crystal, symmetry, system, method, calculated band-gap energy [eV], measured
Sn2GeSi, "P-4m2, No. 115", at 2 GPa, HSE06, 0.68, -
NbCu5, F-43m, on the lattice of ZrCu5, HSE06, 0.00, -
AsAt3, "R-3, No. 148", at 1.5 GPa, HSE06+D3, 1.99, -
Mg2PAt, "I-42d, No. 122", -, LAK, 2.34, -
In3Al2AsSb4, "R3m, No. 160", "-1.5% biaxial strain in the (0001) plane, other dimensions held", B1WC, 0.45, -
fergusonite LuNbO4, "C2/c, No. 15", -, DD-r2SCANH, 6.01, -
Cs3SeO4H, P-43m, on the lattice of Cs3SO4H, B1WC, 2.95, -
Zr2Al, I4/mcm, +4.5% uniaxial strain along [100], rSCAN, 0.00, "unstrained Zr2Al (phase not stated): band gap 0 eV (metallic, no gap)"
In2AlGaP2Sb2, Cm, -, revTPSS, 0.42, -
Sn3GeS6Se2, "P3m1, No. 156", -, r2SCAN0+SOC, 1.55, -
MgLuZn, "P-62m, No. 189", -, rMS-RPBEl, 0.00, -
ZnAl2Te4, "P-42m, No. 111", -, PBEsol, 1.36, -
Mg2ZnN2, I4/mmm, -2% uniaxial strain along [100], r2SCAN+D4, 0.48, -
InGaAl4P2As4, "Cm, No. 8", +2% biaxial strain in the (100) plane, HSE06, 2.04, -
BaSrAuP, "F-43m, No. 216", -, DD-r2SCANH, 1.03, -
YNi2Si2, "I4/mmm, No. 139", +2% biaxial strain in the (110) plane, HSE06, 0.00, -
MgZn2WAs4, "I-42m, No. 121", -, r2SCAN+SOC, 0.00, -
Ge5S4Te, "I-4m2, No. 119", -, r2SCAN, 0.00, -
BaSnS3, R-3c, -, LDA (VWN), 0.30, -
HfTi2, P-62m, on the lattice of HfZr2, r2SCAN+rVV10, 0.00, -
Ga2B2N2SbAs, "Cm, No. 8", -, HSE06, 0.00, -
WO3, "P2_1/c, No. 14", -, HSE06, 3.00, "WO3 (phase not stated): band gap 2.8 eV (indirect, approximate)"
In5NP2As2, R3m, at 2 GPa, HSE06, 0.00, -
TiSnS4, "I-4, No. 82", -, HSE06, 1.98, -
In2AlGaS4, "I-42m, No. 121", -, HSE03, 0.00, -
ZnTiO3, Cmc21, "+3% uniaxial strain along [010], other dimensions held", HSE06, 3.98, unstrained ZnTiO3 (R-3): band gap 3.06 eV
Mg2Cd2Te3S, Pm, -, PBEsol, 1.39, -
L12 TiPd3, Pm-3m, +2% biaxial strain in the (001) plane, HSE06, 0.00, -
AgHg2BSe4, I-4, -1.6% biaxial strain in the (001) plane, LC-ωPBE, 5.12, -
Si4S7O, "P1, No. 1", -, HSEsol, 3.56, -
Ba2Zn2SnAs, "P-6m2, No. 187", -, HSE06, 0.00, -
LaZnIn2, C2/m, -, r2SCAN+D3(BJ)-ATM+SOC, 0.00, -